DFT results

Calculations on ScRuSb in #62 with r²SCAN yield a ratio of absorption cross-section to particle volume for a small sphere suspended in water at wavelengths of 400 to 700 nm of 12 μm²/μm³ and a ratio of absorption cross-section to particle volume for a small sphere suspended in water at wavelengths of 700 to 1350 nm of 4.3 μm²/μm³.